Simulation summary

Calculations on Ge replacing Sb (GeSb) in tetragonal La₂Sb in I4/mmm, no. 139 (25% Ge doping, +1.6% biaxial strain in the (001) plane) with DFT (PBEsol) yield a near-Fermi-level density of states (DOS, window half-width ≈ 0.4 eV) of 1.177 states/eV per atom. Calculations on Si replacing N (SiN) (site 3 of 3) in trigonal InSc₅N₆ in P3̄m1, no. 164 (on 1 of 18 sublattice sites) with SevenNet-l3i5 (machine-learned potential) yield a ΔE_sub of 4.92 eV. With PBE+D3(BJ), we obtain for a 2D sheet of rhombohedral GaTlGe₂Te₂ in R3m, no. 160 (number of layers: 1) an energy of cleavage of 0.35 J/m^2. Calculations on cubic ordered Cs₀.₇₅K₀.₂₅F in Pm3̄m, no. 221 with DFT (PBEsol) yield a relative permittivity ε_r (electronic contribution, averaged over directions) of 2.329, an isotropically averaged refractive index n(λ → ∞) of 1.526 and a Δn (n_e − n_o) of 0.000. Calculations on monoclinic ordered Sr₂Mg₀.₅Zn₀.₅B₂O₆ in C2/m, no. 12 with HSE06@PBE yield a calculated band gap of 5.97 eV. With DFT (PBE), we obtain for tetragonal InNi₂La₂ in P4/mbm, no. 127 a heat of formation of -0.46 eV atom⁻¹. Calculations on cubic scandium(III) nitride(110) (slab thickness = 14.2 Å) with RPBE yield a work function φ of 3.01 eV. Calculations on a (010)-cut slab of MnCrAs₂ (film thickness ~12 Å, plane indexed on the ordered lattice, Fe replacing the outermost Cr atoms) with DFT (PBEsol) yield a mean nearest-neighbour distance of 2.329 Å, a thickness between the outermost atoms of 10.62 Å and a d_NN between a substituted site and the rest of the film of 2.252 Å. With HSE06@PBE, we obtain for CsCl-type caesium auride(110) (slab thickness = 6.2 Å) an ionization potential of 3.93 eV. As measured, CsAu (Pm-3m) has an ionisation energy of 4 eV (photoemission threshold). Calculations on the (100) surface of GaAl5As6 in C2/m (6.7 Å film) with DFT (LDA) yield a work function φ of 4.70 eV. Calculations on a neutral Si antisite on the Ge site (SiGe) in monoclinic GeSi₂N₄ in P2₁/m, no. 11 (supercell of 28 atoms) with DFT (PBE) yield a mean outward NN displacement Δr around the defect of -0.081 Å and a max. displacement of host atoms of 0.090 Å. Calculations on rhombohedral ordered Mg₀.₅Zn₀.₅Te in R3m, no. 160 with DFT (r2SCAN) yield a unit cell dimension a of 4.436 Å, a lattice constant c of 21.90 Å, a density ρ of 4.604 g/cm³, a mean nearest-neighbour distance of 2.688 Å and a shortest interatomic distance d_min of 2.652 Å.